Calculated properties

When La2SbS (space group R-3m) is calculated with r2SCAN+rVV10, the lanthanum electric field gradient (Vzz) is 1.91 ×10²¹ V/m², the EFG asymmetry (La) is 0.00, the magnitude of the La quadrupole coupling constant is 9.50 MHz, the position of the highest-frequency peak in the lanthanum NQR spectrum is 2.04 MHz, the antimony electric field gradient (Vzz) is 1.80 ×10²¹ V/m² and the EFG asymmetry (Sb) is 0.00.
We ran r2SCAN on K2NiH6 (space group Fm-3m) and found that its mean Bader effective charge QB of K is 0.83 e, its mean Bader effective charge QB of Ni is 0.39 e and its mean Bader effective charge QB of H is -0.34 e.
We ran r2SCAN+rVV10 on K2UZr2Te6 (space group C2/m) and found that its mean atoms-in-molecules (AIM) basin volume for K is 22.6 Å^3, its mean atoms-in-molecules (AIM) basin volume for U is 23.4 Å^3, its mean atoms-in-molecules (AIM) basin volume for Zr is 15.9 Å^3 and its mean atoms-in-molecules (AIM) basin volume for Te is 46.5 Å^3.
When CaPt2Al3 (space group C2/m) is calculated with r2SCAN, the unscreened free-carrier plasma energy ħω_p is 3.99 eV, the minimum unscreened ħω_p over polarizations is 3.04 eV, the lowest plasmon frequency is 14.90 eV, the quasi-static Q_LSPR (−ε1/ε2) at 633 nm is 0.92, the solar absorptance of an opaque sample is 33 % and the visible light transmittance of a 10 nm film is 37 %.